{"formula": "Tb(CN2)F", "sg": "Cmcm", "xc": "DFT-r2SCAN", "density [g/cm³]": 6.13, "energy above competing phases [meV/atom]": 16}
{"formula": "AgCuZnSiTe4", "sg": "I-4", "xc": "DFT-r2SCAN", "density [g/cm³]": 5.70, "energy above competing phases [meV/atom]": 28, "cohesive energy [eV/atom]": 2.96}
{"formula": "Sr4Ir3C5", "sg": "C2/m", "xc": "DFT-r2SCAN", "density [g/cm³]": 7.15, "energy above competing phases [meV/atom]": 24, "cohesive energy [eV/atom]": 5.78, "states at Fermi level [per eV per atom]": 0.37}
{"formula": "Heusler Ni2HfAl", "sg": "Fm-3m", "xc": "DFT-r2SCAN", "density [g/cm³]": 9.77, "energy above competing phases [meV/atom]": 17, "cohesive energy [eV/atom]": 5.47, "states at Fermi level [per eV per atom]": 0.67}
{"formula": "CaGeSe2", "sg": "R-3m", "xc": "r²SCAN+rVV10", "density [g/cm³]": 4.64, "energy above competing phases [meV/atom]": 110, "cohesive energy [eV/atom]": 4.10}
{"formula": "CaMg2N2", "sg": "P-3m1", "xc": "r²SCAN+rVV10", "density [g/cm³]": 2.99, "energy above competing phases [meV/atom]": -56, "cohesive energy [eV/atom]": 4.12}
{"formula": "Ta4Fe4Si7", "sg": "I4/mmm", "xc": "DFT-r2SCAN", "density [g/cm³]": 9.69, "energy above competing phases [meV/atom]": -8, "cohesive energy [eV/atom]": 6.02, "states at Fermi level [per eV per atom]": 0.45}
{"formula": "NaNb3O8", "sg": "Pmmn", "xc": "DFT-r2SCAN", "density [g/cm³]": 4.18, "energy above competing phases [meV/atom]": 23, "cohesive energy [eV/atom]": 6.42}